CsBa₂Be₂(BC₄O₁₂)(CO₃)₂ (space group I4̄2d)
functional: hybrid DFT (HSE06)
net magnetic moment μ: 0.00 μB per atom

LiCrTc2O6 (space group R3), (0001) surface
functional: r²SCAN+U
remark: may be polar
surface energy: 1.38 J/m2

Ni₃TiO₅ (space group P3)
functional: r²SCAN+U
remark: the magnetic order is undecided
largest atom-resolved magnetic moment: 1.68 μ_B
saturation magnetisation μ_0M_s: 0.09 T
FM stabilisation energy against the most favourable competing order: -62 meV per magnetic atom

LuAg3Br6 (space group P2/m)
functional: r²SCAN+rVV10
cell volume per atom: 27.9 A^3/atom

Ni₂Pd₆Te (space group Cmmm), double counting: fixed, bands: r2scan, kelvin: 600
functional: r²SCAN+DMFT at 600 K with a fixed double counting, paramagnetic
computed paramagnetic-phase band gap from dynamical mean-field theory: 0.0 eV
maximum persistent local magnetic moment along one axis in the paramagnetic state (DMFT): 0.71 μ_B
highest DMFT-calculated instantaneous local moment along the quantization axis: 1.04 μ_B

YNiNbO₅ (space group Pc)
functional: r²SCAN+U
largest atom-resolved magnetic moment: 1.65 μ_B
saturation magnetisation μ_0M_s: 0.00 T
FM stabilisation energy against the most favourable competing order: -45 meV per magnetic atom

Mg₁₃Sn₃B₇ (space group P3̄)
functional: DFT (r2SCAN)
mass density: 3.18 g/cc
cohesive energy: 3.35 eV per atom
total density of states (TDOS) at EF: 0.244 per eV per atom

AgZrO₃ (space group I4/mmm)
functional: DFT (r2SCAN)
remark: the magnetic order is undecided
net magnetic moment μ: 0.14 μB per atom

Ba₂GaSe₃ (space group C2/m)
functional: DFT (r2SCAN)
cell volume per atom: 35.9 A^3/atom

Ti₂WO₆ (space group P4₂/mnm)
functional: r²SCAN+U
largest atom-resolved magnetic moment: 0.88 μ_B
saturation magnetisation μ_0M_s: 0.00 T
FM stabilisation energy against the most favourable competing order: -8 meV per magnetic atom

CoI₂O₉ (space group P3̄c1)
functional: r²SCAN+U
largest atom-resolved magnetic moment: 0.98 μ_B
saturation magnetisation μ_0M_s: 0.00 T
FM stabilisation energy against the most favourable competing order: -4 meV per magnetic atom

BaCoO₂ (space group C2)
functional: DFT (r2SCAN)
K0: 79 GPa

CrRuSbO7 (space group P-1)
functional: r²SCAN+U+rVV10
mass density: 6.10 g/cc
energy relative to competing phases: 96 meV per atom
total density of states (TDOS) at EF: 0.36 per eV per atom

CuSi₂N₃ (space group Cmc2₁)
functional: DFT (r2SCAN)
cell volume per atom: 10.5 A^3/atom

SrScRhS4 (space group P21/m), no spin
functional: DFT (r2SCAN)
E_form: -1.68 eV per atom

La₂FeRhTe₆ (space group P2₁/m)
functional: r²SCAN+rVV10
mass density: 7.34 g/cc
energy relative to competing phases: 82 meV per atom
cohesive energy: 4.47 eV per atom
total density of states (TDOS) at EF: 0.32 per eV per atom

Ir2FeGa (space group P4/mcc)
functional: DFT (r2SCAN)
mass density: 15.53 g/cc
energy relative to competing phases: 16 meV per atom
cohesive energy: 5.77 eV per atom
total density of states (TDOS) at EF: 0.34 per eV per atom

Pb₂TiReO₆ (space group C2/m), (111)-oriented surface
functional: DFT (r2SCAN)
surface energy: 1.00 J/m2

La₃Nb₂Ge₂ (space group Cmmm)
functional: DFT (r2SCAN)
remark: the magnetic order is undecided
largest atom-resolved magnetic moment: 0.19 μ_B
saturation magnetisation μ_0M_s: 0.00 T
absolute DOS spin polarization at EF: 0.00 %
FM stabilisation energy against the most favourable competing order: -1 meV per magnetic atom

SrMnWO6 (space group P-31c)
functional: r²SCAN+U
remark: the magnetic order is undecided
net magnetic moment μ: 0.00 μB per atom

Si₃B₂₂C₄ (space group P1)
functional: derived from diffusion Monte Carlo on cohesion (with LDA's fixed nodes) and from the RPA on formation and cohesion (on r²SCAN's orbitals)
RPA underestimation of the cohesive energy: 0.41 eV per atom

HfTaN₃ (space group Pcca)
functional: DFT (r2SCAN)
E_form: -1.59 eV per atom

VWB (space group Pnma)
functional: DFT (r2SCAN)
computed electronic band gap: 0.00 eV

In5Ge3 (space group I4/mmm)
functional: DFT (r2SCAN)
E_form: 0.14 eV per atom